Computed values

formula & symmetry & method & valence spin splitting [meV] & conduction spin splitting [meV] \\
\hline
C2H8AsNO3 & P21 & r2SCAN with spin–orbit coupling & 0.00 & 0.00 \\